Compound; Case; Theory; Remark; Result
Mo(110)-(2×1)-O (θ = 1/2, 3-fold hollow sites); "surface Mo atom (bonded to O and 10 Mo, and to N of the adsorbate; 0.9 Å below the adsorbate-free surface's top heavy atom) beside intact adsorbed Hf(NEtMe)4, surface coverage 0.55 nm⁻²"; RPBE ΔSCF on r2SCAN+rVV10 geometries; "its lab check passed, but had no case like this; at best metastable, as a reacted form is lower"; "Mo 3d5/2 BE (vs. EF, one-point calibration to experiment) 228.14 eV; EB(Mo 3d5/2) − EB(substrate Mo 3d5/2) 0.24 eV"
amorphous SiO₂ film with Mo(110) top and bottom electrodes and 1.8 × 10¹⁴ cm⁻² of extra oxygen; "Mo atom (bonded to 1 F at 2.14 Å and 9 Mo at 2.64 to 3.15 Å; bonded to the added F; in the electrode's outer plane) at interstitial F (1.7 Å into the amorphous SiO2 from the electrode's outer plane) in a stack"; PBEsol ΔSCF on r2SCAN geometries; "atoms' shifts narrowly missed their lab check; one small model of the interface; the stack has a lower, rebuilt form"; "Mo 3d5/2 core-electron binding energy (CEBE) from the Fermi level, with one-line calibration to experiment 228.11 eV; ΔEB(Mo 3d) relative to the electrode-interior average without the defect -0.02 eV; initial-state (IS) core-level shift ΔEIS of Mo 3d, with the mean binding energy inside the electrode of the defect-free system taken as zero 0.15 eV; ΔEB(Mo 3d), final-state component, with zero at the mean line inside the electrode of the defect-free stack -0.17 eV"